Calculated properties

At the r2SCAN+U level, Sr3LaMn2W2O12 in P1, triclinic shows a mean Sr on-site force constant of 110 N/m, a mean La on-site force constant of 166 N/m, a mean Mn on-site force constant of 142 N/m, a mean W on-site force constant of 569 N/m and a mean O on-site force constant of 181 N/m.

According to DFT-r2SCAN, Ag2Ru2O7 in C2/m has a mean Ag on-site force constant of 77 N/m, a mean Ru on-site force constant of 701 N/m and a mean O on-site force constant of 210 N/m.

According to DFT-r2SCAN, Sr7CaRh2O12 in R32 has a mean Sr on-site force constant of 119 N/m, a mean Ca on-site force constant of 159 N/m, a mean Rh on-site force constant of 506 N/m and a mean O on-site force constant of 139 N/m.

According to r2SCAN+U, Ag3MnF8 in R-3 has a mean Ag on-site force constant of 101 N/m, a mean Mn on-site force constant of 577 N/m and a mean F on-site force constant of 107 N/m.